[r²SCAN+rVV10//rev-vdW-DF2] the reaction Mo((CH3)3CNH2)((CH3)3CN)N* → Mo((CH3)3CN)N* + (CH3)3CNH2* on Mo/N-terminated β-Mo2N(001) (remark: the same calculation in rev-vdW-DF2 missed its lab check): activation energy from the adsorbed reactant = 1.10 eV
[optB88-vdW//rev-vdW-DF2] the reaction cyclo[CH(SiH)CHCHCHCH]* → cyclo[CH(Si)CHCHCHCH]* + H* on Sc/Si-terminated ScSi(010) (axes c < a < b) (remark: the same calculation in rev-vdW-DF2 missed its lab check; the program warned about an electronic state): activation energy from the adsorbed reactant = 0.48 eV